a-InGaZnO (In:Ga:Zn = 1:1:4), Zn atom (bonded to 4 O; 3.33 Å from the defect) at an O vacancy (charge 0; the missing O was bonded to 1 In, 1 Ga and 1 Zn; nearest metals In at 1.1 Å, Zn at 1.8 Å, Ga at 2.9 Å, Zn at 3.1 Å and Zn at 3.3 Å) | LAK on r²SCAN geometries (remark: such values missed their lab check; a learned potential made the glass) | ⁶⁷Zn quadrupolar coupling constant C_Q -14.4 MHz
SiBr4(ads) on surface-fluorinated monoclinic-phase HfO2(-111) with 18.3 F per 100 Å², coverage 0.76 × 10¹⁴ cm⁻², molecular state | r²SCAN+rVV10 (remark: not checked against measurements; the surface is metastable, as it has a lower form) | adsorption energy E_ads (negative = exothermic) -0.52 eV
gas-phase reaction Hf(CH3)2Cp2 + cyclo[OSiH2OSiH2OSiH2OSiH2] → Hf(OSiH2OSiH2OSiH2OSiH2CH3)(CH3)Cp2, second reactant: a molecular model of a siloxane ring of four Si; surface modeled: silica | PBE0-D3(BJ)//ωB97X-D3(BJ) (remark: not checked against measurements) | enthalpy of reaction at 298 K -100.1 kJ/mol
otherwise H-terminated Si(110), band of the antisymmetric stretch of H bonded to two Si (one mode per cell) at the reacting site after the step SiH2Cl* → SiH* + HCl(g) (at two bonded surface atoms (Si-SiH2Cl and Si-H)), 1.3 nm² surface cell | r²SCAN+rVV10 (remark: not checked against measurements; this method's intensities are noisy on Si and Ge, and weak ones by twofold or more; the product may have lower forms) | surface-normal component of the infrared intensity per cell 58 km/mol
layered hexagonal AlN co-doped with 16.7 cat% Mg and 8.33 cat% Ta, held flat, εxx = εyy = +2% referred to the wurtzite phase's (0001) plane, one SQS realization, Al36Mg8Ta4N48 | GGA-PBEsol (remark: not checked against measurements) | lattice parameter a 3.252 Å | unit-cell edge c 4.337 Å
B2 LuIr (space group Pm-3m, no. 221) | r²SCAN + Boltzmann transport with electron-phonon scattering (remark: this method missed its lab check on Hall coefficients for a constant mean free path; may not be converged) | ordinary Hall coefficient for ωcτ ≪ 1 at 295 K (RH < 0 for electrons) 6.45 ×10⁻¹⁰ m³/C | phonon-limited Hall mobility μH at 295 K 190 cm2/V·s
one Al atom on free-standing pristine monolayer 1H-WSe2, at 6% biaxial tension, at the lowest-energy site | r²SCAN+rVV10 | absolute out-of-plane displacement from the sheet mid-plane 0.00 Å | Bader charge on the Al atom 1.91 e | Hirshfeld spin population of Al, N↑ − N↓ 0.01 μB | net spin magnetization 1 μB | minimum Al–Se distance 2.41 Å | minimum Al–W distance 2.53 Å
coincidence interface of Rh(111) with bcc Ta(110), 6:5 coincidence cell, rotation angle 19.5°, Ta strained by -0.4% and -2.4% | r²SCAN+rVV10 (remark: not checked against measurements; an idealized interface) | work of cleaving inside the Rh, leaving its interfacial layer attached 4.25 J/m2
indium gallium zinc oxide (ZnInGaO4) (space group R3m, no. 160), substitutional vanadium on the Zn site, ordered model, q = +3, n_def = 1×10²⁰ cm⁻³, without phonon-carrier scattering | r²SCAN + T-matrix and Boltzmann transport (remark: this method missed its lab check on dopants that give free carriers; the real, disordered material conducts heat much less well) | mean phonon-defect scattering rate at 0.5 THz (mass perturbation only) 0.00025 ns⁻¹ | mean phonon-defect scattering rate at 1 THz (mass perturbation only) 0.0042 ns⁻¹ | mean phonon-defect scattering rate at 1.5 THz (mass perturbation only) 0.023 ns⁻¹ | mean phonon-defect scattering rate at 2 THz (mass perturbation only) 0.096 ns⁻¹ | mean phonon-defect scattering rate at 3 THz (mass perturbation only) 1.4 ns⁻¹ | mean phonon-defect scattering rate at 4 THz (mass perturbation only) 4.4 ns⁻¹
Σ7 (321)[-111] symmetric tilt grain boundary in bcc Mo | GGA-PBEsol (remark: not checked against measurements) | ideal work of separation 4.79 J/m2
reaction Ru(C2H5)Cp(CO)2* + O* → Ru(cyclo[CCHCHCHCH])(C2H5)(CO)2* + OH* on Ru(0001) precovered with 7.5 O per nm², supercell area of 1.59 nm² | rev-vdW-DF2 (remark: this method missed its lab check on clean surfaces' barriers; the clean surface's cell may differ in width) | transition-state energy relative to that on the clean surface, both referenced to the gas phase 1.03 eV
clean W(110), reaction Mo(PhEt)2 → C16H19Mo* + H* (by C-H scission; Mo(PhEt)2 = bis(ethylbenzene)molybdenum) at a full inhibitor layer of butanethiol (bound by BuSH → C4H9* + S* + ½ H2; 2.7 per nm²), less one molecule per cell,, 1.48 nm² surface unit cell, gas-phase pressure of 10 Pa | transition-state theory on optB88-vdW//r²SCAN+rVV10 (remark: not checked against measurements; a structure isn't fully relaxed; assumes that the H is carried off; with estimated vibrations) | log10 of the net rate per site in s⁻¹ at 150 °C, ignoring competing reactions 4.2 | log10 of the net rate per site in s⁻¹ at 250 °C, ignoring competing reactions 4.1 | log10 of the net rate per site in s⁻¹ at 350 °C, ignoring competing reactions 4.1